Simulation summary

Formula; Symmetry; Functional; Result
LaRh3; R-3m, #166; r2SCAN; "plasma energy 3.7 eV; root mean square Fermi speed 0.31 ×10⁶ m/s; states of both spins at Fermi level 0.99 per eV per atom; electron phonon coupling lambda 1.12; transport electron phonon coupling 1.18; phonon energy below which half of the transport coupling lies 6.4 meV"
Y3Pd5; Cmcm, #63; r2SCAN; "plasma energy (a) 3.4 eV; plasma energy (b) 3.1 eV; plasma energy (c) 3.8 eV"
RhPtSb2; P-3m1, #164; r2SCAN; "plasma energy 6.3 eV; root mean square Fermi speed 0.83 ×10⁶ m/s; states of both spins at Fermi level 0.44 per eV per atom; electron phonon coupling lambda 0.70; transport electron phonon coupling 0.71; phonon energy below which half of the transport coupling lies 8.0 meV"
SrMg2Pt; Cmcm, #63; PBEsol + SOC; "plasma energy 3.7 eV; root mean square Fermi speed 0.50 ×10⁶ m/s; coupling weighted logarithmic mean phonon energy 12 meV; coupling weighted root mean square phonon energy 17 meV; lambda times mean square phonon energy 74 meV²; phonon energy below which half of lambda lies 11 meV"